{"compound": "α-quartz SiO2", "space_group": "P3221", "system": "K_i–Ga_Si, charge 0, atom: Ga with 4 O at 1.77 to 1.85 Å, part of the defect", "method": "HSE06 ΔSCF on r²SCAN geometries", "remark": "such values missed their lab check, which had only other elements", "core-level Ga 2p binding-energy shift (relative to Ga on Si's site at charge -1) [eV]": 1.26}
{"compound": "SiO2 layer on the 4H-SiC(11-20) surface", "system": "O atom (bonded to 2 Si at 1.63 to 1.64 Å with an angle of 129°; 2.7 Å from the defect's centre; 0.5 Å into the amorphous SiO2 from the interface) at N on C's site with added H (charge 0; 2.1 Å into the 4H-SiC from the interface) in a stack", "method": "r²SCAN ΔSCF on HSE06 geometries", "remark": "atoms' shifts narrowly missed their lab check; one small model of the interface", "core-level O 1s binding-energy shift (relative to the mean line inside the amorphous SiO2 without the defect) [eV]": -0.55}
{"compound": "C", "space_group": "Fd-3m", "system": "Be on C's site, charge +1, spin 3/2, about Td symmetry", "method": "PBEsol on HSE06 geometries", "remark": "such values missed their lab check; not corrected for spin contamination; values under 150 MHz may be the supercell's", "zero-field splitting D (spin-spin part only) [MHz]": 0.00, "size of the zero-field splitting E (spin-spin part only) [MHz]": 0.00}
{"compound": "wurtzite AlN", "space_group": "P63mc", "system": "Ge on Al's site next to Ge on Al's site, in its lowest form at each charge", "method": "r2SCAN meta-GGA", "remark": "not checked against measurements", "lowest principal value of the elastic dipole (positive if it expands the crystal) (charge 0) [eV]": 6.7, "middle principal value of the elastic dipole (positive if it expands the crystal) (charge 0) [eV]": 8.0, "highest principal value of the elastic dipole (positive if it expands the crystal) (charge 0) [eV]": 19.8}
{"compound": "transition state of the gas-phase reaction CoCp(CO)2 + Si(OCH3)(OSiH3)3 → Co(CH3O)(CO)2 + Si(OSiH3)3(cyclo[CHCHCHCHCH])", "system": "triplet path, step 2 of 2; second reactant: a molecular model of a methoxy group; surface modeled: silica", "method": "ωB97X-D3(BJ)", "magnitude of the imaginary frequency [cm-1]": 47, "total Hirshfeld charge on the first reactant's atoms [e]": 0.31, "net spin population on the first reactant's atoms": 1.89}
{"compound": "volume diffusion of tellurium in rhodium", "method": "DFT (PBEsol)", "remark": "the same calculation in r2SCAN missed its lab check", "energy of the substitutional Te above the most stable state of Te there [eV]": 0.00, "energy of the pair of substitutional Te and a vacancy on Rh sites above the most stable state of Te there [eV]": 1.46}
{"compound": "TaC", "space_group": "Fm-3m", "system": "diffusion of interstitial antimony", "method": "r2SCAN meta-GGA", "Bader charge of Sb (in the lowest state) [e]": -0.36, "magnetic moment of Sb (in the lowest state) [μB]": 0, "relaxation volume (in the lowest state) [Å³]": 30.3, "shortest Sb-C distance (in the lowest state) [Å]": 2.10, "shortest Sb-Ta distance (in the lowest state) [Å]": 2.54}
{"compound": "β-SiC", "system": "C_Si–B_Si, lowest-energy structure taken separately for each charge", "method": "HSE06 hybrid DFT", "remark": "not checked against measurements", "change in formation energy at a hydrostatic volume change of -1.5% (charge 0) [meV]": -303, "change in formation energy at a hydrostatic volume change of +1.5% (charge 0) [meV]": 289, "change in formation energy at -2% biaxial strain in the (001) plane in the most favourable orientation (charge 0) [meV]": -601, "change in formation energy at +2% biaxial strain in the (001) plane in the most favourable orientation (charge 0) [meV]": 409, "change in formation energy at -1% strain under uniaxial stress along [110] in the most favourable orientation (charge 0) [meV]": -181, "change in formation energy at +1% strain under uniaxial stress along [110] in the most favourable orientation (charge 0) [meV]": 63}
{"compound": "reaction Pt(Cp)* + O* → Pt(cyclo[CCHCHCHCH])* + OH* on Pt(111)", "method": "harmonic transition-state theory on rev-vdW-DF2", "remark": "this method missed its lab check on barriers; an adsorbate's ring lies on the surface, and has nearly left its metal", "log10 of the backward rate constant in s⁻¹ (300 °C, per site at unit coverages)": 5.6}
{"compound": "bilayer of H-WSTe (S-W-Te from the bottom) in AbA BcB stacking", "system": "stacking notation starts at the bottom, capitals mark anions", "method": "DFT-LDA", "remark": "not checked against measurements", "interlayer spacing between the facing atomic planes [Å]": 3.062, "electrostatic potential step (vacuum above minus below) [mV]": 2429.2, "interlayer shear mode of rigid layers [cm-1]": 19.3, "interlayer breathing mode of rigid layers [cm-1]": 27.2}
{"compound": "single Mg atom adsorbed on Al(111)", "method": "DFT (PBEsol)", "remark": "the same calculation in r2SCAN+rVV10 missed its lab check on barriers", "hopping diffusion barrier in the easiest direction [eV]": 0.025}
{"compound": "Ta(110) with 3.3×10¹⁴ F/cm² on its terrace", "system": "etch step *TaF + *F → TaF2(g) (the Ta is an adatom, and takes F from the terrace), 1.23 nm² surface cell", "method": "RPBE//r²SCAN+rVV10", "remark": "not checked against measurements; its electronic state is in doubt", "reaction energy (to the adsorbed products, before desorption) [eV]": 0.05, "reaction energy (to the adsorbed product in its lowest form found) [eV]": -0.50}